[r2SCAN meta-GGA] alpha-PbO2-type tin dioxide (space group Pbcn), (100) surface plane, 9.5 Å film: CBM depth below vacuum = 6.6 eV; vs experiment: SnO2 (phase not stated): electron affinity = 4.3 eV (conduction band minimum relative to vacuum)
[HSE06@PBE] Al4As3F3 (space group Cm), (010) surface, 7.9 Å film: CBM depth below vacuum = 3.5 eV
[GGA-PBE] BVS4 (space group I-4), (100) surface plane, 10.1 Å film: CBM depth below vacuum = 5.1 eV
[rev-vdW-DF2] CrPSe4 (space group C2/m), 2D sheet, 1 layer: CBM depth below vacuum = 5.3 eV